Calculated properties

rhombohedral GaAl6P4As3 in R3m, no. 160 by r2SCAN meta-GGA -> mean atomic volume 21.5 Å^3/atom
monoclinic ZrWSn2S8 in C2/m, no. 12 by r2SCAN meta-GGA -> ΔE_f -0.79 eV atom⁻¹